When molybdenum-site chromium (Cr_Mo) in MoP in P6̄m2, #187 (rich limits set by the pure elements or spontaneous vacancies, ignoring other compounds) is calculated with RPBE on r²SCAN geometries (remark: not checked against measurements), the heat of solution of bulk chromium at the Mo-rich limit is 0.56 eV and the heat of solution of bulk chromium at the P-rich limit is -0.70 eV.

We ran optB86b-vdW on r²SCAN geometries on interstitial Sn in TiSi2 in Cmcm (remark: not checked against measurements; it pushes an atom of Si off its site) and found that its solution energy of Sn relative to bulk Sn is 5.76 eV.

We ran optB86b-vdW on r²SCAN geometries on Bi on Cu's site in CuAl2 in I4/mcm (rich limits set by the pure elements or spontaneous vacancies, ignoring other compounds) (remark: not checked against measurements) and found that its heat of solution of bulk bismuth at the Cu-rich limit is 3.05 eV and its heat of solution of bulk bismuth at the Al-rich limit is 2.57 eV.

When interstitial Sb in amorphous TiSi (relaxed from the largest voids, mean over sites) is calculated with r2SCAN (remark: not checked against measurements; a learned potential made the glass), the solution energy referenced to bulk Sb is 1.15 eV.

When a manganese interstitial defect (Mnᵢ) in TaTiN₂ in I4₁/amd, #141 (an ordered alloy) is calculated with RPBE on r²SCAN geometries (remark: not checked against measurements), the solution energy of Mn relative to bulk Mn is 5.52 eV.

We ran r²SCAN on r²SCAN+rVV10 geometries on one triplet O2 molecule in amorphous SiOₓ with x = 1.5 (modelled as Si44O66) (at one cell's lowest site, centred 3.03 Å from the nearest atom of the undisturbed glass, closest contact O to O 3.10 Å) (remark: not checked against measurements; the glass is a bond-switching model; the search can miss sites where the gas takes an electron or reacts) and found that its E_sol (vs. free gas, < 0 if bound) is -0.11 eV.

We ran r2SCAN on a carbon interstitial defect (Cᵢ) in V₂N in P3̄1m, #162 (most stable site, C next to 6 V and 1 N, host N displaced off the lattice sites, C taken from diamond) (remark: not checked against measurements; the lowest interstitial has a host atom off its site, which may take a high barrier to reach; in the undisturbed crystal it would dissolve less, bind to vacancies more strongly and perhaps move faster) and found that its energy of solution ΔE_sol (ZPE not included) is -0.10 eV.

We ran PBE0-D3(BJ) on r²SCAN+rVV10 geometries on one Kr atom in amorphous phase of LaAlO₃ (at one cell's lowest site, centred 2.18 Å from the nearest atom of the undisturbed glass, closest contact Kr to O 2.83 Å) (remark: not checked against measurements; a learned potential made the glass; bonds of the glass change; the energy may include a settling of the glass) and found that its E_sol (vs. free gas, < 0 if bound) is 1.55 eV.